DFT results

GFN1-xTB (tight binding) run on Si6CGe5 in P3m1, +0.8% biaxial strain in the (0001) plane finished: density of states within about 0.4 eV of the Fermi level = 0.096 states/eV per atom, energy relative to the unstrained cell = 1.538 meV/atom, mean in-plane stress, positive in tension = 1.483 GPa
PBE run on CuAl2-type chromium diantimonide, spins alternating (110) planes finished: density of states within about 0.4 eV of the Fermi level = 0.657 states/eV per atom, largest spin moment on one atom = 2.424 μB, energy relative to the ferromagnetic start = 7.81 meV per Cr atom; vs experimental value: CrSb2 (phase not stated): ordered moment = 1.94 μB (for Cr, 4 K, neutron diffraction)
PBE run on Ba2Au3Sb3O8 in R32, #155 finished: density of states within about 0.4 eV of the Fermi level = 0.377 states/eV per atom
r2SCAN run on Zr2Fe3Ge in P63/mmc, -3.6% biaxial strain in the (0001) plane finished: density of states within about 0.4 eV of the Fermi level = 0.454 states/eV per atom, spin polarisation near the Fermi level = 4.26 %, largest spin moment on one atom = 2.131 μB, energy relative to the unstrained cell = 45.08 meV/atom, mean in-plane stress, positive in tension = -14.27 GPa
PBE run on ordered Pd2Si0.25Ge0.75 in P-6m2, #187 finished: density of states within about 0.4 eV of the Fermi level = 0.479 states/eV per atom
PBEsol run on ZrGe2SiTe8 in C2/m, #12 finished: density of states within about 0.4 eV of the Fermi level = 0.556 states/eV per atom
PBE run on HfSn5O6 in P-6, #174 finished: density of states within about 0.4 eV of the Fermi level = 0.175 states/eV per atom
PBE run on Cu4SnBi10 in R3m, #160, on the lattice of Cu4SnSb10 finished: density of states within about 0.4 eV of the Fermi level = 0.551 states/eV per atom